DFT results

- P-4m2 GaAlAs2 with 6.8×10²⁰ Mg atoms/cm³ occupying 6.25% of the Ga positions, non-SOC calculation, ordered alloy host at its undoped r2SCAN lattice constants, periodic neutral impurity array: LAK on r2SCAN geometries (remark: not checked against measurements) εv − εF 0.174 eV, εc − εF 1.989 eV
- CdTe (F-43m) with P on 6.25% of the Te sites (9.0×10²⁰ cm⁻³), periodic array of neutral dopants, at the undoped r2SCAN+rVV10 lattice, no spin-orbit coupling: LAK on r2SCAN geometries (remark: not checked against measurements) hole Fermi energy Ev − EF of the undoped host at equal hole density in the rigid-band approximation 0.197 eV, Fermi-level density of states N(EF) for the same number of holes in rigid host bands 7.2e+21 per eV per cm³
- InP (F-43m) with Ca on 6.25% of the In sites (1.2×10²¹ cm⁻³), periodic array of neutral dopants, at the undoped r2SCAN+rVV10 lattice, no spin-orbit coupling: HSE06 on r2SCAN geometries (remark: not checked against measurements) Fermi level position below the valence band maximum of the undoped host at the same hole concentration with a jellium background 0.289 eV
- 2H-MoTe2 (P63/mmc) with Sb on 2.08% of the Te sites (5.4×10²⁰ cm⁻³), bulk layered crystal, periodic array of neutral dopants, at the undoped r2SCAN+rVV10 lattice, no spin-orbit coupling: HSE06 on r2SCAN+rVV10 geometries (remark: not checked against measurements; the sampled k-points may miss some valleys) εv − εF 0.099 eV, εc − εF 1.180 eV